According to GGA-PBE, NaBiTi₂O₆ [C2/m] has a theoretical density of 4.463 g/cm^3, a nearest-neighbor distance averaged over all atoms of 1.953 angstrom, an a-axis lattice constant of 10.91 angstrom, a cell length b of 5.461 angstrom, a unit-cell parameter c of 5.698 angstrom and a ∠(a, c) of the conventional cell of 111.8 °. Experimentally, Na0.5Bi0.5TiO3 (alloy, rhombohedral perovskite, R3c) has a density of 6.01 g/cm³ (ceramic, X-ray density, powder XRD Rietveld).
According to r²SCAN, TaW [Cmmm] has a bulk elastic modulus of 253 GPa.
According to GW (G0W0@LDA), HfGeO4 [P-4m2] has a calculated energy band gap of 2.1 eV.
At the rigid-ion Morse (force field) level, ordered Mg₀.₂₅Zn₀.₇₅O [Cm] (+4.5% biaxial strain in the (001) plane) shows a volume of 12 Å³ per atom.
According to HSE06@PBE, SnZn₂S₃ [P3m1] has a calculated minimum vertical band gap of 1.589 eV.
At the GGA-PBE level, simple cubic Sb (remark: doubtful) shows a N(E) within ~0.4 eV of EF of 0.583 states/eV per atom.
According to PET-MAD-S 1.6 (machine-learned potential), ZnSiPAs [R3m] has a bulk elastic modulus of 72 GPa.
At the PBE+D3 level, Cd₅ZnS₆ [Cm] shows a direction-averaged hole mass mh (harmonic mean) of 0.310 m0.